According to rev-vdW-DF2, O in-diffusion at Al-terminated RuAl(100) (9.8 O/nm² (7/cell), weakest-bound adatom, surface → subsurface (≤ 2.15 Å deep), most stable site of each, rest on the surface) (remark: not checked against measurements; the layer reconstructs the surface, and other reconstructions may be lower; a whole plane shifted sideways, so it may depend on the slab's size; rough, as the saddle is mainly a motion of other atoms; the saddle leads to a state with another adatom moved) has a zero-point correction to the barrier of -0.02 eV and a rate prefactor (300 °C) of 6.6e+12 s⁻¹.